With rev-vdW-DF2, we obtain for the reaction CH3CH* → CH3C* + H* on Si-terminated ZrSi2(021) (axes c < a < b) a C-H distance in the transition state (breaking bond) of 1.63 Å, a magnitude of the transition state's imaginary frequency (rigid slab) of 1083 cm-1, a net Bader charge on the adsorbate in the transition state of -1.45 e and a zero-point correction to the forward barrier of -0.14 eV. With optB88-vdW//r2SCAN+rVV10, we obtain for the reaction O-H* + MoCl5 → O-MoCl4* + HCl at a full inhibitor layer of trimethoxy(propyl)silane (bound by Si(nPr)(OMe)3 + H* → SiC5H13O2* + CH4O; 1.8 per nm²) on O-covered TiN(111) (1 ML O in the sites the next N layer would occupy), 1/3 of the O carrying H (1.62 nm² cell) (remark: not checked against measurements) a reaction energy (from the separated reactants to the adsorbed products) of -0.96 eV and a reaction energy (from the separated reactants to the separated products) of -0.55 eV. Calculations on the reaction [C2F3O2]* + HfCl4 → Cl* + [C2F3O2]HfCl3 at a full inhibitor layer of CF3COOH (bound by CF3COOH + NH2* → C2O2F3* + NH3; 3.4 per nm²) on amorphous Si3N4 surface with 4.3 NH2 nm⁻² and 4.3 NH nm⁻² (1.16 nm² cell, gas at 10 Pa) with transition-state theory on r2SCAN+rVV10 (remark: not checked against measurements; its edge-sharing tetrahedra may be unusually reactive; one patch of a glass that a learned potential made; the slab has a lower form; with estimated vibrations) yield a log10 of the net rate per site in s⁻¹, ignoring competing reactions (150 °C) of -13.4, a log10 of the net rate per site in s⁻¹, ignoring competing reactions (250 °C) of -11.2 and a log10 of the net rate per site in s⁻¹, ignoring competing reactions (350 °C) of -9.7. Calculations on a cubic AlN (100) slab model (rock salt, Fm-3m, 6 cation layers, no substrate) (bare) with HSE06 on r2SCAN+rVV10 geometries (remark: not checked against measurements) yield a surface energy (mean of both faces) of 1.49 J/m², an energy relative to the bulk wurtzite (P63mc) phase of 564.8 meV per cation, an energy of the crystal that it was cut from relative to the bulk wurtzite (P63mc) phase of 313.3 meV per cation and a magnitude of the difference between its faces' vacuum levels of 0.01 eV. With r2SCAN+SOC, we obtain for B2 YRh in Pm-3m (r2SCAN structure) a ballistic conductance per area (across the (001) plane) of 0.461 ×10¹⁵ S/m², a ballistic conductance per area (across the (110) plane) of 0.495 ×10¹⁵ S/m² and a ballistic conductance per area (across the (111) plane) of 0.510 ×10¹⁵ S/m². Calculations on [1-10](001) slip in TaP in No. 109 (between atomic planes 1.90 Å apart) with DFT-r2SCAN yield a slip vector length of 4.700 Å. With r2SCAN-D4/SMD//B3LYP-D4, we obtain for Si-Br cleavage in SiH2(SiH3)-Br by F⁻ (halogen-etched Si cluster model, aqueous) (3 further explicit waters, etchant at 1 mol/L, associative path) (remark: this method missed its lab check; the change with temperature is unreliable; rough, as its top isn't a saddle) a log10 of the Eyring rate per bond in s⁻¹ (80 °C, 1 mol/L of etchant) of 7.0. With harmonic transition-state theory on r2SCAN+rVV10//rev-vdW-DF2, we obtain for the elementary step *NO → *N + *O on the Al/Ir-terminated (110) surface of IrAl (remark: the same calculation in rev-vdW-DF2 missed its lab check on barriers) a log10 of the forward rate constant in s⁻¹ (200 °C) of 7.7, a log10 of the forward rate constant in s⁻¹ (300 °C) of 8.4, a log10 of the forward rate constant in s⁻¹ (400 °C) of 8.9 and a log10 of the backward rate constant in s⁻¹ (300 °C, per site at unit coverages) of -7.2. With rev-vdW-DF2, we obtain for N_S defect in a free-standing 2H-WS2 monolayer (remark: not checked against measurements) a formation energy when neutral (from N2 gas and α-S) of 1.62 eV. Calculations on interstitial hydrogen in amorphous gallium zinc oxide (Ga:Zn = 1:5) (150-atom sample no. 3, Fermi level at the conduction band minimum, against ½H2) with DFT-HSE06 (remark: a learned potential made the glass; not checked against measurements) yield a formation energy at the most stable site (charge +1) of -0.64 eV, a formation energy at the most stable site (charge -1, counting only the hydride at -1) of 0.44 eV and a formation energy at the most stable site (charge -1, as a hydroxyl beside two trapped electrons) of 0.22 eV. Calculations on a defect pair of a substitutional N atom and a substitutional Sn atom in Si (charge 0, C3v symmetry) with RPBE at r2SCAN's lattice yield a mean distance from N to 3 Si neighbours (for the defect's N, 64-site cell, one k-point) of 1.945 Å. With r2SCAN+rVV10, we obtain for the reaction Mo(PhEt)2 → C16H19Mo* + H* (by C-H scission; Mo(PhEt)2 = bis(ethylbenzene)molybdenum) at a full inhibitor layer of acetic acid (bound by AcOH → C2H3O* + O* + ½ H2; 3.9 per nm²) on bare (110) face of molybdenum (1.54 nm² cell) a reacting C-H distance at the transition state of 1.67 Å, a reacting H-Mo distance at the transition state of 2.00 Å and a reacting C-Mo distance at the transition state of 3.03 Å.